Computed values

Within r²SCAN with HSE06 band edges, Nb3Sb on 3C-SiC(110) (remark: this method failed its lab check) is found to have an electron barrier of 0.46 eV and a hole barrier of 1.76 eV.
a hexagonal Ti3Se4(10-10)/orthorhombic MgSiN2(010) stack was studied in r²SCAN+rVV10 (remark: this method failed a lab check: work of separation), where its work of separation equals 1.43 J/m².
Fm-3m MgO(100) on P63/mmc InGaO3(11-20) was studied in r²SCAN+rVV10, where its work of separation equals 1.07 J/m², its shortest distance across equals 2.19 Å and its interface dipole equals -0.70 eV.
a film of ZrNi3 on Si(110) was studied in r²SCAN with HSE06 band edges (remark: this method failed its lab check), where its electron barrier equals 0.53 eV and its hole barrier equals 0.59 eV.
Within r²SCAN with HSE06 band edges, a film of Re on diamond(110) (remark: this method failed its lab check) is found to have an electron barrier of 4.26 eV and a hole barrier of 1.03 eV.
Within r2SCAN meta-GGA, C replacing Ge or Si at the interface between Si0.75Ge0.25 and the Si(001) substrate (at a coverage of 0.42 × 10¹⁴ atoms cm⁻²) (remark: the alloy is an ordered stand-in) is found to have a segregation energy (from the interior of Si) of -0.03 eV, a segregation energy (from the interior of Si0.75Ge0.25) of -0.07 eV and a shift of the band offsets (Si0.75Ge0.25 less Si) of 0.00 eV.
Within HSE06+SOC, GaAs/Al0.9375Ga0.0625As0.8125P0.1875 on GaAs(001) is found to have an electron barrier from the first layer into the second of 0.032 eV, a hole barrier from the first layer into the second of 0.620 eV, a calculated first layer's gap of 1.304 eV and a calculated second layer's gap of 1.956 eV.
Within r²SCAN+rVV10 with HSE06 band edges, a cubic PdCu3(110)/rock-salt NaI(110) Schottky contact (remark: this method failed a lab check: a barrier's change between two metals on one substrate) is found to have an electron barrier of 1.90 eV and a hole barrier of 2.57 eV.